SiCl₂(a) → SiCl(a) + Cl(a) on Si-terminated Mo₃Si(110) predosed to a coverage of 8.9 C atoms/nm² (slab cell with a surface area of 1.35 nm²) was studied in optB88-vdW//rev-vdW-DF2 (remark: the same calculation in rev-vdW-DF2 missed its lab check on clean surfaces' barriers; the surface itself rearranges; the layer rearranges into a higher form than its reference, and a lower one may exist; the saddle has no imaginary mode on a rigid slab; may include a further rebuilding of the surface), where its reverse activation barrier from the separately adsorbed products equals 0.47 eV.
Within RPBE//rev-vdW-DF2, the reaction SiH2Cl2* → SiHCl2* + H* on Si-terminated PtSi(011) (axes b < a < c) precovered with 3.8 CH2CHCH2 per nm² (slab cell with a surface area of 1.58 nm²) is found to have a reverse activation barrier from the separately adsorbed products of 1.85 eV and an energy of the transition state relative to the gas-phase reactant of 1.55 eV.
Within optB88-vdW//rev-vdW-DF2, the reaction Al(CH₃)₃* → Al(CH₃)₂* + CH₃* on Al-terminated θ-CuAl₂(001) precovered with 2.2 hfac per nm² (1.83 nm² cell, hfac: hexafluoroacetylacetonate) (remark: the same calculation in rev-vdW-DF2 missed its lab check on clean surfaces' barriers; the layer rearranges into a lower form than its reference; the surface itself rearranges; the layer has a lower arrangement that the search missed; counts from the reactant's rearranged layer; the search may have missed a lower arrangement of the layer) is found to have a reverse activation barrier from the separately adsorbed products of 0.93 eV.
the reaction HCHO* → HCO* + H* on Ru(0001) precovered with 5.9 C2H5 per nm² (1.02 nm² cell) was studied in optB88-vdW//rev-vdW-DF2 (remark: the same calculation in rev-vdW-DF2 missed its lab check on clean surfaces' barriers; the layer rearranges into a higher form than its reference, and a lower one may exist; an adsorbed state may be short-lived), where its reverse activation barrier from the separately adsorbed products equals 0.47 eV.